restructured clean β-Si3N4(0001) after N-to-F exchange of 2.0 N nm⁻² at 3 F per N removed, 1.50 nm² surface cell; rev-vdW-DF2//r2SCAN+rVV10 (remark: a rebuilt layer, which a real surface needn't reach); ΔV_vac relative to the unmodified surface, referenced to the bulk-like potential in the slab interior: 0.70 eV
hydrogen-terminated Si(001)-2×1 surface with one phosphorus atom on the nearest equivalent top-layer site that is not bonded to the reacting site, reaction H* + H* → H2(g) (recombinative desorption) at the two atoms of one dimer (Si-H and Si-H), no hydrogen adsorbed on phosphorus, 2.36 nm^2 supercell; r2SCAN+rVV10; zero-point vibrational energy correction to the barrier height: -0.09 eV; zero-point vibrational energy (ZPVE) correction to the reaction energy for forming the separated products: -0.16 eV
gas-phase reaction MoMe5 → MoMe4 + Me; ωB97M-V//PBE0-D3(BJ); bond dissociation enthalpy (BDE) at 298 K: 125.9 kJ mol⁻¹; reaction free energy at 298 K and 1 bar: 80 kJ mol⁻¹; reaction free energy at 500 K and 1 bar: 49 kJ mol⁻¹; reaction free energy at 700 K and 1 bar: 17 kJ mol⁻¹
gaseous tetrakis(ethylmethylamido)zirconium (Zr(NEtMe)4), Zr atom (bonded to 4 N), isolated molecule; PBEsol ΔSCF on r2SCAN+rVV10 geometries (remark: its lab check passed, but lacked some of these elements; less sure for a transition metal in a compound); Zr 3d5/2 CLS relative to Zr coordinated to 4 Cl in an isolated ZrCl4 molecule: -4.09 eV
ZnGaInO4 (space group P2/m), nitrogen on the oxygen site, cation-ordered model, O sublattice site surrounded by 3 In + 1 Zn at 2.12 Å on average, spin moment 1 μB at charge +4 and 2 μB at charge +3, higher-energy local minimum at charge +3; DD-r2SCAN (remark: it has rearranged away from the named sites; one charge is never the lowest (negative U); an unsure charge correction); ΔQ in the one-dimensional configuration coordinate diagram (+4/+3): 4.27 amu^½ Å; max. atomic displacement, +4/+3: 0.26 angstrom
anatase polymorph of TiO2 with 1 O-site vacancy and substitution of 2 Ti by Lu per 16 formula units, lowest-energy configuration found, relaxed to zero stress, space group P1, parent anatase axes with a ≤ b, single domain at 0 K and constant strain; r2SCAN+rVV10 with PBEsol's Born charges and ε∞ (remark: this method missed its lab check; a very soft mode makes the permittivity uncertain along one axis; functionals disagree on whether it's polar; the cell is polar, so this may be a frozen ferroelectric's response); directionally averaged static relative permittivity ε_r: 66.6; a-axis static dielectric constant: 117; static dielectric constant along b: 59.4; c-axis static dielectric constant: 23.4
RuSi (space group Pm-3m), antiphase boundary on (112), with a shift of 1/2[11-1], after sliding sideways from the ideal structure; LDA on r2SCAN geometries (remark: the same calculation in r2SCAN missed its lab check); fault energy per unit area: 1010 mJ/m²
tetragonal (P42/nmc) HfO2 with uncompensated vacancies on 1.56% of the O sites, clamped to the polar phase's (111) plane at 0% biaxial strain, in its own lowest orientation, Hf32O63 cell; PBEsol (remark: the same calculation in r2SCAN+rVV10 missed its lab check; functionals disagree widely); one third of the trace of the static dielectric tensor at fixed strain: 87.5; static relative permittivity perpendicular to the film plane, strain held fixed, 4-fold axis inclined about 55° to the normal: 99.7; smallest eigenvalue of the static ε_r tensor at zero strain change: 18.1; middle eigenvalue of the static dielectric tensor at fixed strain: 100.6; ε_max^S (static, largest principal value): 143.7
wurtzite BeO (space group P63mc), C on Be's site, charge +2, no free-carrier scattering, 1e20 defects/cm³; PBEsol (partly with r2SCAN force constants) + T-matrix and Boltzmann transport (remark: the same calculation in r2SCAN missed its lab check on dopants that give free carriers; the defect's scattering is probably a little low); avg. phonon-defect scattering rate (ΔIFC only, f = 3 THz): 0.20 ns⁻¹; avg. phonon-defect scattering rate (ΔIFC only, f = 4 THz): 0.74 ns⁻¹; avg. phonon-defect scattering rate (ΔIFC only, f = 6 THz): 6.0 ns⁻¹; avg. phonon-defect scattering rate (ΔIFC only, f = 8 THz): 34 ns⁻¹; avg. phonon-defect scattering rate (ΔIFC only, f = 12 THz): 150 ns⁻¹; avg. phonon-defect scattering rate (ΔIFC only, f = 16 THz): 220 ns⁻¹
acetylacetone (enol) adsorbed on bare TiN(111), ending in Ti, undissociated, 1.08 molecules/nm²; rev-vdW-DF2 (remark: the same calculation in r2SCAN+rVV10 missed its lab check; at best metastable, as a reacted form is lower in r2SCAN+rVV10); E_slab+ads − E_slab − E_ads,free: -4.32 eV
free pair of neutral selenium and palladium atoms, lowest electronic state found, classical scattering, repulsive part of the potential, vs. center-of-mass energy; scalar-relativistic CCSD(T) (remark: not checked against measurements); momentum-transfer cross section at 100 eV: 4.44 Å²; momentum-transfer cross section at 300 eV: 2.92 Å²; momentum-transfer cross section at 1000 eV: 1.61 Å²; momentum-transfer cross section at 3000 eV: 0.846 Å²
hydroxylated (101) surface of α-cristobalite SiO2, 4.9 OH nm⁻², all single silanols, reaction O-H* + SiMe3(OMe) + MeNH2 → O-SiMe3* + MeOH + MeNH2 (first ligand exchange), 1.63 nm² surface cell; ωB97M-V//r2SCAN+rVV10 with a CCSD(T) cluster correction (remark: not checked against measurements); pre-reaction co-adsorption energy of both molecules, negative for binding: -1.60 eV; net reaction energy including product desorption, from separated reactants to separated products: -0.28 eV; energy of the adsorbed products relative to the separated reactants, before desorption: -1.53 eV; desorption energy E_des of both volatile products: 1.25 eV
SiCl2CH3 adsorbed on Si-terminated C49-TiSi2(021) (axes a < c < b); rev-vdW-DF2; shortest Si(adsorbate)–Si(surface) bond length: 2.35 angstrom; adsorbate C–H bond length: 1.10 angstrom; adsorbate C–Si bond length: 1.86 angstrom; longest Si-Cl bond length in the adsorbate: 2.10 angstrom
amorphous phase of In-Ga-Zn-O with 2:1:1 cation stoichiometry, O atom (neighbours Ga at 1.86 Å (which has 4 O), Ga at 1.90 Å (4 O), In at 2.26 Å (6 O); 2.5 Å from the defect) at interstitial H (charge -1; as H on metal; nearest metals Ga at 1.7 Å, Ga at 1.7 Å, Ga at 2.8 Å, Ga at 3.1 Å and Zn at 3.3 Å); r2SCAN (remark: such values missed their lab check; a learned potential made the glass; usually not the lowest form at this charge); ¹⁷O quadrupole coupling C_Q (eQV_zz/h): 4.66 MHz; quadrupolar asymmetry: 0.30
non-polar orthorhombic (Pbcn) HfO2 with uncompensated vacancies on 3.12% of the O sites, clamped to the polar phase's (001) plane at 0% biaxial strain, in its own lowest orientation, Hf32O62 cell; LDA (remark: not checked against measurements); smallest pseudocubic lattice constant: 4.974 angstrom; b_pc (a_pc ≤ b_pc ≤ c_pc): 5.182 angstrom; longest edge of the pseudocubic cell: 5.517 angstrom
Si-Si scission by OH⁻(aq) (Si model cluster: Si(OH)3-SiH2OH), explicit solvation by 3 further H2O, 1 mol dm⁻³ etchant, by an associative mechanism; ωB97M-V/SMD//B3LYP-D4 (remark: this method missed its lab check); E_elec(RC) rel. to isolated reactants: -99.9 kJ mol⁻¹; ΔE‡_el (separated reactants → TS1, Si-O bond formation): -54.6 kJ mol⁻¹; relative electronic energy of the first intermediate (adduct, separated reactants = 0): -83.2 kJ mol⁻¹; electronic energy of transition state 2, where the silicon–silicon bond breaks, relative to infinitely separated reactants: -62.3 kJ mol⁻¹; ΔE_el(separated reactants → IM2, bond broken and new group on the central atom): -96.9 kJ mol⁻¹; electronic energy of the hydrogen-transfer transition state (TS3) referenced to the infinitely separated reactants: -75.9 kJ mol⁻¹
IrAl (space group Pm-3m); RPBE on rescaled r2SCAN geometries (remark: not checked against measurements); ballistic conductance per cross-sectional area of the bulk crystal for [110] transport at 300 K: 0.321 ×10¹⁵ S/m²
amorphous In-Ga-Zn oxide (In:Ga:Zn = 5:1:3), In atom (bonded to 4 O; to 5 O without the defect; 1.87 Å from the defect) at an O vacancy (charge 0; the missing O was bonded to 4 In; nearest metals In at 1.7 Å, In at 1.9 Å, In at 2.1 Å, In at 2.6 Å and Zn at 3.2 Å); HSE06 on r2SCAN geometries (remark: such values missed their lab check, which had only other elements; a learned potential made the glass; it may ionize in a larger cell); indium-115 quadrupolar coupling C_Q: 331 MHz
ZnTe (space group F-43m), slip by 1/2[1-10] on (111), shuffle set, free-hole concentration of 2×10²⁰ cm⁻³; LDA on r2SCAN geometries (remark: not checked against measurements); γ_usf with in-plane atomic positions held fixed and relaxation along the plane normal: 765 mJ/m²
all-amorphous HfO2-on-InGa3Zn2O8 stack, model's only O atom bonded to one Hf, one In and one Zn in the amorphous InGa3Zn2O8 in a stack; PBEsol on HSE06 geometries (remark: atoms' shifts narrowly missed their lab check; one small model of the interface); initial-state XPS shift of the O 1s line relative to its mean position within the amorphous InGa3Zn2O8: -0.60 eV
HfZrO4 (space group Pc), Co on Hf's site, net spin 4 μB at charge -1 and 3 μB at charge -2; DD-r2SCAN (remark: a real capture probably passes through an excited state; the host also self-traps holes; from an extrapolated curve; such barriers missed their lab check, and real ones can be far lower); classical hole-capture energy barrier from the crossing of the configuration-coordinate curves, initial charge -2: 0.48 eV
amorphous indium gallium zinc oxide (In:Ga:Zn = 1:1:2 in atomic ratio) with interstitial hydrogen, 162-atom supercell, sample 2, E_F at the CBM, referenced to ½H2; r2SCAN (remark: a learned potential made the glass; the activation energy is too high, to judge by measurements); sum of the lowest formation energy and the long-range migration barrier, charge +1: 0.03 eV
beta-Ga2O3 (space group C2/m), interstitial N, net spin 0 μB at charge +3 and 1 μB at charge +2, in a metastable form at charge +3; r2SCAN (remark: the same atoms are lower as another defect; such values missed their lab check); luminescence band width at 0 K for capture of an electron by the defect with charge +3: 0.59 eV
dissociation of an isolated C2F5I molecule into CF3CFI and F⁻ upon capture of a free electron, parent molecule: pentafluoroiodoethane; PBE0-D3(BJ)//ωB97X-D3(BJ) (remark: not checked against measurements); 0 K thermochemical threshold energy: 1.48 eV